First-principles data

Formula & Space group & Case & Functional & Remark & Principal ¹³⁹La hyperfine coupling of smallest magnitude [MHz] & Middle eigenvalue of the ¹³⁹La hyperfine interaction tensor (ordered by absolute value) [MHz] & Eigenvalue of the ¹³⁹La hyperfine interaction tensor with the largest absolute value [MHz] \\
\hline
hexagonal La2O3 & P-3m1 & vacancy of O next to a vacancy of O, charge +1, spin 1/2, on the O site with 6 La at a mean 2.73 Å and the O site with 4 La at a mean 2.39 Å, about Cs symmetry, nucleus: La with 5 O at 2.32 to 2.77 Å, 4.09 Å from the atom with the most spin, mean of 2 alike & HSE06 hybrid DFT & hardly checked against measurements for such a metal; the orbital term is left out, and may be large; the isotropic part lacks core polarization & 19.4 & -42.8 & -61.5 \\
monoclinic ZrO2 & P21/c & La on Zr's site, charge +2, spin 3/2, about C1 symmetry, nucleus: La with 7 O at 2.35 to 2.42 Å, part of the defect, 4.33 Å from the atom with the most spin & HSE06 hybrid DFT & a lower, rearranged state exists; the isotropic part lacks core polarization & 45.7 & 64.4 & 82.8 \\